Compound  Space group  Theory  Volume [Å3/atom]
Ni2GeSi  Pmc21  PBEsol  12